First-principles data

Pd replacing Ga (Pd_Ga) in wurtzite GaN (charge 0, spin 3/2, about C3v symmetry, nucleus: Ga with 4 N at 1.93 to 1.95 Å, 3.2 Å from the atom with the most spin, mean of 3 alike) was studied in HSE06 hybrid DFT (remark: the isotropic part lacks core polarization), where its isotropic hyperfine parameter a(⁶⁹Ga) equals -7.86 MHz and its ⁶⁹Ga anisotropic hyperfine parameter b (A∥ = a + 2b) equals 0.77 MHz.